{"formula": "RhF6 adsorbed on silicon-terminated RhSi(011) with the MnP structure (lattice axes b < a < c) and a precoverage of 12.6 H per nm²", "case": "1.58 nm² surface supercell", "xc": "optB88-vdW//rev-vdW-DF2", "remark": "the same calculation in rev-vdW-DF2 missed its lab check on clean surfaces; it may split as it lands", "binding energy to the surface (negative if bound) [eV]": -5.41, "adsorption energy difference from the bare surface (positive if weaker) [eV]": 1.18}